First-principles data

Task: estimate the PET-OMat-S (machine-learned potential) result for Al2Ru2Pr2C [C2/m, #12] (remark: without LO-TO splitting).
Answer: highest zone-center phonon frequency 831 cm⁻¹

Task: estimate the HISS+SOC result for Al3GaP3Sb [R3m, #160] (remark: without LO-TO splitting).
Answer: highest zone-center phonon frequency 429 cm⁻¹